DFT results

At the HSE06 level, In₃AlP₂As₂ (Pm) (remark: doubtful: it includes the strain energy of another functional's geometry) shows an energy of mixing from In2PAs and Al2PAs in the R3m structure of 22.39 meV/atom.